Computed values

tetragonal BiPb$_{2}$Sr (P4/mmm, tetragonal)
functional: vdW-DF-C09
remark: doubtful: the differences between the cells may be largely numerical noise or rounding
frequency of the lowest Γ-point optical mode (negative values denote imaginary frequencies): 42.98 cm-1